We ran HSE on Cs2LiYF6 in Fm-3m and found that its calculated bandgap is 9.52 eV. We ran r²SCAN+U on Rb2CoF6 in Fm-3m and found that its heat of formation is -2.50 eV per atom. We ran r²SCAN+rVV10 on NaNdTe2 in I41/amd and found that its crystal density is 5.35 g/cc and its decomposition energy ΔEd (compound minus competing phases) is 23 meV atom⁻¹. When KMnHCl2 in P4/mmm is calculated with r²SCAN+U+rVV10, the crystal density is 2.72 g/cc and the decomposition energy ΔEd (compound minus competing phases) is 49 meV atom⁻¹.